Computed values

β-Si3N4(0001) slab terminated by 6.0 NH2 and 6.0 NH per square nanometer of surface, Hf atom (in Cl3H5HfN3Ti; bonded to 3 N, and to 3 N of the surface) of the adsorbed product of the step Hf-N-H* + TiCl4 → Hf-N-TiCl3* + HCl (earlier: HfCl4 binds at N-H and loses Cl as HCl, then NH3 replaces the grafted group's Cl with NH2, releasing HCl (three times)), surface coverage 0.67 nm⁻² by r2SCAN+rVV10 (remark: the product may have lower forms) → Hf-N bond length (min) 2.02 Å, distance from Hf to its farthest bonded N neighbor 2.23 Å, closest Hf–N contact distance to the surface 2.14 Å, Hf-N bond length to surface (max) 2.45 Å, height relative to the topmost heavy atom of the surface before adsorption 0.6 Å